Computed values

Q: What does RPA@r2SCAN give for trigonal carborundum (SiC) [P3m1]?
A: The formation enthalpy is -0.34 eV per atom.
Experimentally, SiC (phase not stated) has a formation enthalpy of -65.3 kJ/mol (298 K, marked uncertain).

Task: estimate the GGA-PBEsol result for trigonal HfZr2SiC4 [P3m1].
Answer: formation enthalpy -0.15 eV per atom

Q: What does GGA-PBEsol give for MnRu3Al2 [P4/mmm] (remark: not the ground state)?
A: The formation enthalpy is -0.43 eV per atom.

Task: estimate the WC result for rhombohedral Li4Zn3 [R-3m] (R-3m before relaxation).
Answer: formation enthalpy -0.13 eV per atom

Q: What does r2SCAN+D3(BJ) give for triclinic C16H14IN3S2 [P1]?
A: The formation enthalpy is 0.00 eV per atom.

Q: What does rev-vdW-DF2 give for monoclinic Mg3Sn4GeO8 [Pm]?
A: The formation enthalpy is -1.79 eV per atom.

Task: estimate the HSE result for orthorhombic La2S2HF [Ama2].
Answer: formation enthalpy -2.55 eV per atom

Task: estimate the GGA-PBEsol result for rock-salt indium mononitride [Fm-3m].
Answer: formation enthalpy 0.16 eV per atom
When InN (P63mc) is measured, the formation enthalpy is -4.2 kcal/mol (298 K).

Task: estimate the MACE-MPA-0 (machine-learned potential) result for orthorhombic In4GaP4Sb [Imm2].
Answer: formation enthalpy -0.21 eV per atom

Task: estimate the GGA-PBEsol result for rhombohedral Sc2Y2GaN5 [R-3m].
Answer: formation enthalpy -1.51 eV per atom

Task: estimate the MACE-MPA-0 (machine-learned potential) result for tetragonal LaAs2O4I [P4/mmm].
Answer: formation enthalpy -1.65 eV per atom

Task: estimate the SevenNet-0 (machine-learned potential) result for PbGe11 [C222].
Answer: formation enthalpy 0.06 eV per atom

Task: estimate the r²SCAN result for orthorhombic PtIrNi2Al4 [Pmm2].
Answer: formation enthalpy -0.85 eV per atom

Q: What does PET-OMat-S (machine-learned potential) give for Pd2Pt2Si [Cmmm]?
A: The formation enthalpy is -0.46 eV per atom.

Q: What does r2SCAN+D3(BJ) give for monoclinic C4H7N3S2 [P21/c]?
A: The formation enthalpy is -0.02 eV per atom.

Task: estimate the MACE-MPA-0 (machine-learned potential) result for monoclinic La2Zn3Cd5 [C2].
Answer: formation enthalpy -0.24 eV per atom